First-principles data

low-density amorphous InGaZnO4 (5.24 g/cm³), O atom (bonded to 1 In and 2 Ga at 1.87 to 2.23 Å), defect-free, quenched sample 1 by r2SCAN with semicore states (remark: such values missed their lab check; a learned potential made the glass) -> quadrupole coupling C_Q of ¹⁷O 5.57 MHz